DFT results

1. Zr2Al3 [Fdd2], r2SCAN structure, axes c < a < b: r2SCAN + Boltzmann transport with a constant mean free path (remark: not checked against measurements) transverse orbital magnetoresistance Δρ/ρ (averaged over three axes, with field times mean free path at 100 T nm) 1.5 %, transverse orbital magnetoresistance Δρ/ρ (averaged over three axes, with field times mean free path at 1000 T nm) 43 %, longitudinal orbital magnetoresistance Δρ/ρ (averaged over three axes, with field times mean free path at 100 T nm) 0.52 %, longitudinal orbital magnetoresistance Δρ/ρ (averaged over three axes, with field times mean free path at 1000 T nm) 15 %
2. a parallel bilayer of MoSe2 in AbA BcB stacking, under a vertical pressure of 8 GPa, sites lettered from the bottom, anions in capitals: r2SCAN+rVV10 (remark: not checked against measurements) interlayer spacing between the facing atomic planes 2.710 Å, electrostatic potential step (vacuum above minus below) -124.5 mV, interlayer shear mode of rigid layers 32.4 cm-1, interlayer breathing mode of rigid layers 57.9 cm-1, splitting of the top two valence bands at K 144 meV, mean electrostatic potential at the upper layer's atoms minus the lower's -118.8 mV
3. YF3(010), reaction Y* + 3 F* + SiH4(g) → Y vacancy + YHF2(g) + SiH3F(g) at a top Y atom (originally bonded to 8 F), 1.66 nm² cell: HSE06-D3(BJ)//r2SCAN+rVV10 (remark: r2SCAN+rVV10 missed its lab check on which materials etch) overall reaction energy per atom removed 7.21 eV
4. H_fcc/Ru(0001) at θ_H = 1, N atom (bonded to 2 C and Hf; N-C 1.45 Å, N-Hf 2.05 Å; one of 2 alike) of intact adsorbed Hf(NMe2)4, surface coverage 0.99 nm⁻²: PBEsol ΔSCF on r2SCAN+rVV10 geometries (remark: not checked against measurements; partly dissociated, with a bond stretched by over 18%; a bond of the surface opens; the hole is probably overscreened in this small cell; a charge-transfer final state, so the main line may lie higher) core-level N 1s binding-energy shift (relative to N bonded to 2 C and Hf in gaseous Hf(NMe2)4, after adding the adsorbate-free surface's work function) -0.29 eV
5. Σ37 (610)[001] symmetric tilt grain boundary in fcc Al: r2SCAN radius of the largest interstitial hole, to the nearest nucleus 2.31 Å
6. Ge2O≡Si• center near the interface of HfO₂/SiO₂ with Si₀.₇₅Ge₀.₂₅(001) coherently strained to Si, 0.4 Å into the Si0.75Ge0.25 from interface 4, the lower (001) face of Si0.75Ge0.25 against SiO2, total charge 0, reaction: Si• + H2 → Si-H + H: LC-ωPBE (remark: one path at one site in one model; the released atom ends up bonded, not free; the same calculation in HSE06 missed its lab check) energy of the initial state relative to the neutral dangling bond alone and H2 in the gas -0.11 eV, energy of the transition state relative to the neutral dangling bond alone and H2 in the gas 0.86 eV, reaction energy from separated reactants to separated products 0.76 eV
7. reaction IrH(PF₃)₃(a) → Ir(PF₃)₃(a) + H(a) on IrSi(011), Si termination, b < a < c axis convention: RPBE//rev-vdW-DF2 activation barrier from the adsorbed reactant 0.02 eV
8. amorphous multicomponent oxide with In, Ga and Zn cations in a mole ratio of 1:1:2, Zn atom (bonded to 5 O; to 4 O without the defect; 3.55 Å from the defect) at an O vacancy holding one H (charge -1; as H on metal; the missing O was bonded to 1 In, 1 Ga and 2 Zn; nearest metals Zn at 2.0 Å, Ga at 2.0 Å, In at 2.1 Å, Zn at 2.3 Å and Zn at 3.4 Å): LAK on r2SCAN geometries (remark: such values missed their lab check; a learned potential made the glass; it may ionize in a larger cell; metals trap two of the electrons, and in HSE06 such forms are almost never as stable as charge +1; the sign means little, as η is near 1) quadrupole coupling C_Q of ⁶⁷Zn 15.3 MHz
9. loss of one Cl atom from adsorbed BH₂Cl to the Mo(111) surface, leaving BH₂* and Cl*: RPBE//rev-vdW-DF2 activation barrier from the adsorbed reactant 0.05 eV, energy of the transition state relative to the gas-phase reactant -1.81 eV
10. perovskite SrZrO3, (111) film at +2% biaxial strain, space group P21/c, pseudocubic axes a ≤ b ≤ c, single domain at 0 K and fixed strain: r2SCAN+rVV10 with PBEsol's Born charges and ε∞ (remark: not checked against measurements) lowest principal static permittivity 34.5, middle principal static permittivity 40.4, highest principal static permittivity 44.2
11. one cesium adatom on free-standing graphene bearing a Stone-Wales defect, where the atom settles on the sheet: r2SCAN+rVV10 (remark: the atom heals the defect; the spin state depends on the k-mesh) Hirshfeld moment of Cs 0.00 μB, net spin moment 0 μB
12. wurtzite AlN [P6₃mc, no. 186], oxygen substitutional on nitrogen, charge 0, spin 1/2, about Cs symmetry, nucleus: Al with 1 O at 1.85 Å and 3 N at 1.86 to 1.89 Å, 3.21 Å from the atom with the most spin: HSE06 (remark: this charge is never the stable one; the isotropic part lacks core polarization) principal ²⁷Al hyperfine value (smallest in size) 22.3 MHz, principal ²⁷Al hyperfine value (middle in size) 22.9 MHz, principal ²⁷Al hyperfine value (largest in size) 27.7 MHz
13. Ga adatom on substrate-free graphene with a nanopore of four missing atoms (one C and its three nearest neighbours): HSE06+rVV10 on r2SCAN+rVV10 geometries (remark: not checked against measurements) barrier to pass through the sheet from where it lands 1.89 eV
14. gas-phase ion-pair process e⁻ + Bi(SiH₃)₂ → Bi(SiH₃)⁺ + SiH₃⁻ + e⁻: ωB97M-V//ωB97X-D3(BJ) (remark: not checked against measurements) thermochemical threshold energy at 0 K 8.11 eV
15. Si(110) with a full monolayer of H, one bound to each top Si atom, O atom (in Cl2HMoO2; bonded to Mo) of reacted MoO2Cl2 (turned into Cl2HMoO2 (with H from the slab, on Si)), surface coverage 0.80 nm⁻²: r2SCAN on r2SCAN+rVV10 geometries (remark: other products may be lower; less sure, as electrons probably drifted into a level that the hole pulls down) Bader charge of O (with the core hole, counting its charge) -0.51 e, adsorbate's gain of Bader electrons with the core hole (which overstates the charge transfer) 0.43
16. gaseous HfF2(OH)⁻, singlet, anion of: difluoro(hydroxo)hafnium: ωB97X-D3(BJ) zero-point energy 0.397 eV, lowest harmonic wavenumber 78 cm-1, highest harmonic wavenumber 3759 cm-1